Simulation summary

When Cd3Sc3As3Se2S [Cm] is calculated with r2SCAN+D3(BJ) (remark: doubtful: it includes the strain energy of another functional's geometry), the enthalpy of mixing ΔH_mix from the R3m end members CdScAsS and CdScAsSe is -0.159 meV per atom.